Simulation summary

epsilon-CoSi(0 0 1) slab, 11.1 Å thick film | DFT (PBE) | surface energy γ 1.91 J/m2
TiRuO4 (Cmmm) | DFT (PBE) | cell volume per atom 10.8 Å3/atom
CoCu(112̄0) slab (P6̄m2), 5.0 Å thick film | DFT (PBE) | work function Φ 4.42 eV
4H-Ag(0001) slab (P6₃/mmc), 7.3 Å thick film | EAM (force field) | surface energy γ 0.62 J/m2; vs experimental value: Ag (Fm-3m): mean surface energy 1.12 J/m² (polycrystal)
CsPbBr3 (I4/mcm), neutral Pb vacancy, 30-atom cell, from the pure elements | SevenNet-0 (machine-learned potential) | E_form 2.42 eV
MgZnO2 (P3m1), neutral Zn-on-Mg antisite, 36-atom cell, from the pure elements | DFT (PBEsol) | E_form 2.40 eV
ordered Sb₂Se₁.₅S₁.₅ (Pmn2₁) | PBE+D3(BJ) | E_f -0.32 eV atom⁻¹
Li2PbGeS4 (I-42m), (100) surface, 16.2 Å film | r2SCAN meta-GGA | surface energy γ 0.46 J/m2
InAlO3 (C2/m) | SevenNet-0+D3(BJ) (machine-learned potential) (remark: without LO-TO splitting) | highest optical phonon frequency at Γ 764 cm^-1
B1 BaS, lanthanum atom occupying a barium lattice site (La(Ba)), 25% La doping | DFT-LDA (remark: doubtful) | cell spin magnetic moment 0.000 Bohr magnetons | largest single-site spin moment (m_max) 0.000 Bohr magnetons
AlAs(1 1 0) slab, 6.0 Å thick film | DFT (PBE) | CBM depth below vacuum 4.88 eV; vs experimental value: AlAs (F-43m): electron affinity 3.5 eV (approximate value)
CoNiGeSi(0 0 1) slab (P2₁/m), 11.7 Å thick film | r2SCAN meta-GGA | D(E) averaged from about 0.2 eV below to about 0.2 eV above EF 0.451 states/eV per atom